| formula | case | theory | remark | initial-state O 1s binding-energy shift (relative to its element's mean in the defect-free film) [eV] | initial-state O 1s binding-energy shift (relative to the same atom without the defect) [eV] |
|---|---|---|---|---|---|
| low-density a-InGaZnO$_{4}$ model with ρ = 4.75 g·cm⁻³ | O atom (bonded to 1 Ga and 2 Zn; 2.93 Å from the defect) at an O vacancy (charge +2; the missing O was bonded to 2 In and 1 Ga; nearest metals In at 2.1 Å, In at 2.3 Å, Ga at 2.7 Å, Ga at 3.3 Å and Ga at 3.9 Å) | DFT (r2SCAN) | not checked against measurements; a learned potential made the glass; without the cell's charged background, about 0.2 eV higher per unit of positive charge; with the core hole its sign may differ | -0.21 | -0.04 |